4H-SiC–a-Y₀.₅Zr₀.₅O₁.₅N₀.₁₇ interface by r2SCAN with hybrid band edges (remark: a learned potential made the glass) → hole barrier 1.85 eV
Co(0001) on NaCl(110) by r2SCAN+rVV10 with HSE06 band edges → electron barrier 2.40 eV